We ran r²SCAN on the recoil ejection of F from the surface of clean Ge(100)-p(2×2) buckled-dimer surface after addition of 15.6 F atoms per nm² (fluorine at the very top of the slab, attached through 1 F–Ge bond, recoiling perpendicularly outward, 0 K, 1.28 nm² cell) (remark: Bader's method divides the host's own bonds unreliably) and found that its mean Bader charge on the bonded Ge neighbors before the kick is 1.82 e.